hydroxylated monoclinic ZrO2(-111) surface (4.5 bridging OH/nm²), surface Zr atom (bonded to 6 O; 1.4 Å below the adsorbate-free surface's top heavy atom) beside reacted SiMe3Cl (split into C3H9Si (on O) and Cl (on Zr)), surface concentration Γ = 0.75 nm⁻²
functional: r²SCAN+rVV10
remark: other products may be lower
smallest bonded Zr–O distance: 1.97 Å
longest Zr–O bond length: 2.21 Å